First-principles data

initially bare Cu(111) after adding 9.1 Cl per nm², one impact of a neutral 50 eV Ar atom, normal incidence, aimed 0.1 Å from the highest Cu atom, on a line passing 1.83 Å from an Cl 1.6 Å above the top and 1.97 Å from an Cl 1.6 Å above the top, slab at 0 K
functional: PBEsol molecular dynamics
remark: not checked against measurements; one trajectory, not a mean
kinetic energy of the reflected Ar: 1.68 eV
share of its energy that the reflected Ar keeps: 3.4 %